Simulation summary

Compound; System; Theory; Remark; κ_lat(200 K) [W/(m K)]; κ_lat(400 K) [W/(m K)]; κ_lat(600 K) [W/(m K)]
4H-carborundum; rhodium atom occupying a carbon lattice site, 4H polytype, quasi-cubic (k) C site, charge -1, Rh relaxed off the site, no free-carrier scattering, 1e20 defects/cm³, averaged over directions; PBEsol (partly with r2SCAN force constants) + T-matrix and Boltzmann transport; "the same calculation in r2SCAN missed its lab check on dopants that give free carriers; the defect's scattering is probably a little low; from a small supercell, whose images affect the defect strongly"; 201; 102; 73.1
corundum-type gallia; phosphorus atom occupying an oxygen lattice site, charge +5, P relaxed off the site, like an interstitial beside a vacancy, no free-carrier scattering, 1e20 defects/cm³, averaged over directions; HSE06 (partly with r2SCAN force constants) + T-matrix and Boltzmann transport; "the same calculation in r2SCAN missed its lab check on dopants that give free carriers; the defect's scattering is probably a little low"; 12.7; 7.43; 5.46